Computed values

compound  symmetry  system  method  result  measured
AgPd2Mg  P4/mmm, #123  -  DFT (PBEsol)  DOS near EF (about ±0.2 eV) 0.230 states/eV per atom; average Fermi velocity 8.284 10⁵ m/s; Voigt–Reuss–Hill shear modulus 32.18 GPa; polycrystalline Young's modulus (Hill) 89.09 GPa; elastic stiffness constant C11 132.2 GPa; elastic stiffness constant C12 123.0 GPa  -
AuRbSe2  P4/mbm, #127  -  DFT (r2SCAN)  volume 30.0 Å³ per atom  -
chalcopyrite ZnSiP2  I-42d, #122  [100] axis strained uniaxially by +0.8%  DFT (r2SCAN)  calculated band gap 1.53 eV  unstrained ZnSiP2 (I-42d): band gap = 2.14 eV (124 K, pseudodirect or indirect, weak, E perpendicular to c, possibly defect-related, absorption)
scheelite VLuO4  -  -  DFT (PBEsol)  lowest optical-branch frequency at the BZ center (negative for an imaginary mode) 111.2 cm^-1  -
SnPbSeTe  Pmn21  -  DFT-LDA  volume 28.8 Å³ per atom  -
NbVWSi6  Fmm2  -  DFT (PBEsol)  bulk modulus B 199 GPa  -
PtSnS3Se  Cm, #8  -  r2SCAN+D3(BJ)  lowest optical-branch frequency at the BZ center (negative for an imaginary mode) 93.63 cm^-1  -
Ru3Nb2La  P4/mmm, #123  +2.4% (100) biaxial strain  hybrid DFT (HSE06)  lowest optical-branch frequency at the BZ center (negative for an imaginary mode) 58.69 cm^-1  -